1. hexagonal GaN, substitutional F impurity at the N site, charge state +2, C_3v symmetry: RPBE at r²SCAN's lattice mean bond length d_F–Ga from the defect F to its 4 nearest Ga atoms (72-atom host supercell, 1×1×1 k-mesh) 2.208 Å